Calculated properties

SiH2 on clean NiSi(010) (Pnma setting, b the shortest axis), non-dissociative adsorption, θ = 0.89 nm⁻²; rev-vdW-DF2 (remark: the thin slab distorts; the surface is metastable, as it has a lower form; at best metastable, as a reacted form is lower in r2SCAN+rVV10; a bond of the surface opens); shortest Si-Ni bond length between adsorbate and surface: 2.27 Å